tetragonal CuAl₂ (copper dialuminide) (I4/mcm), vacancy-assisted bismuth migration, substitutional on the Al site, paired with V_Al | r²SCAN | transition-state bismuth magnetic moment 0 Bohr magnetons | transition-state relaxation volume 15.5 Å3 | shortest Bi-Cu interatomic distance at the saddle point 2.71 Å | shortest Bi-Al interatomic distance at the saddle point 2.82 Å
hexagonal Hf (hafnium) (P6₃/mmc), vacancy-assisted bismuth migration, substitutional on the Hf site, paired with V_Hf | r²SCAN | μ(Bi) in the lowest-energy state 0 Bohr magnetons | relaxation volume in the lowest-energy state -6.3 Å3 | shortest Bi-Hf distance in the lowest-energy state 3.10 Å